First-principles data

formula, system, method, remark, result
"Cl-transfer step from adsorbed RuCl2(CO)2 to the Ru(0001) surface, RuCl2(CO)2* → RuCl(CO)2* + Cl*", -, r2SCAN+rVV10//rev-vdW-DF2, the same calculation in rev-vdW-DF2 missed its lab check, "forward barrier Ea,fwd, referenced to the adsorbed reactant 0.09 eV"
bare wurtzite ZnO(10-10), "ordered monolayer of the phosphonic acid C12H27O3P (R-PO(OH)2 → RPO3H* + H*, R = dodecyl, H* on a surface anion), 2.98 molecules per nm², 1 per cell", BEEF-vdW on rev-vdW-DF2 geometries, "not checked against measurements; protons moved, so the layer isn't quite the equation's product", grafting energy per molecule from the vapour onto the ungrafted surface (favourable when negative) -3.50 eV